Compound; Symmetry; Case; Functional; Remark; Result
Mg2HgZn2S5; R3m, No. 160; -; DFT (PBEsol); -; mean electron mass 0.17 m_e
Al2CO (aluminum monoxycarbide); P-4m2, No. 115; -; r2SCAN meta-GGA; without LO-TO splitting; top optical phonon 817 cm-1
InGa3AlAs2Sb3; Cm, No. 8; at p = 1.5 GPa; r2SCAN meta-GGA; -; volume 27 Å³/atom
LiAlSn2O6; R3; -; SevenNet-l3i5 (machine-learned potential); -; energy of formation -2.0 eV/atom
SrAlSn; P-6m2, No. 187; -; PET-OMat-S (machine-learned potential); -; energy of formation -0.4 eV/atom
SrLaPSe; R3m, No. 160; +0.8% (0001) biaxial strain; r2SCAN meta-GGA; -; "lattice constant a 4.398 Å; lattice constant c 21.40 Å; density 4.676 g/cm³; mean distance to the nearest neighbour 3.050 Å; shortest distance from Se to its first shell of neighbours 3.156 Å; longest distance from Se to its first shell of neighbours 3.178 Å"
Ta2MoLi; P4/mmm, No. 123; -; SG4; -; "density of states within about 0.2 eV of the Fermi level 0.807 states/eV per atom; mean Fermi velocity 3.682 10⁵ m/s"
ScMo5; C2/m, No. 12; at p = 12 GPa; AM05; -; density of states within about 0.2 eV of the Fermi level 0.654 states/eV per atom
InGa3PSb3; P3m1, No. 156; +2% strain along the [0001] axis, no transverse cell relaxation; HSE12+SOC; -; "theoretical smallest direct gap 0.258 eV; energy relative to the unstrained cell 4.409 meV/atom; uniaxial stress, positive in tension 2.470 GPa"
Ba3Sr3As2PBr3; Cm, No. 8; +1.2% (010) biaxial strain; optB88-vdW; -; theoretical band gap 1.3 eV
Zn3SSe2; Imm2; -; DFT (PBEsol); -; volume 21 Å³/atom
NbRu4Al3; Pmmm, No. 47; -; MS1; -; volume 14 Å³/atom
PtCdAg2; P-6m2, No. 187; -; SevenNet-0 (machine-learned potential); -; "shear modulus (Hill average) 21.02 GPa; Young's modulus (Hill average) 59.25 GPa; elastic constant C11 169.2 GPa; elastic constant C12 113.3 GPa; elastic constant C13 80.27 GPa; elastic constant C33 124.7 GPa"
KLiAgVTe4; I-4; -; DFT-LDA; -; energy of formation -0.4 eV/atom
In2CH2; P-3m1, No. 164; -; HSE06 hybrid DFT; -; volume 18 Å³/atom
Ca5VO6; C2/m, No. 12; uniaxially strained by -2% along [010]; r2SCAN meta-GGA; not the ground state; "largest spin moment on one atom 2.399 μB; energy relative to the unstrained cell 3.363 meV/atom; uniaxial stress, positive in tension -4.163 GPa"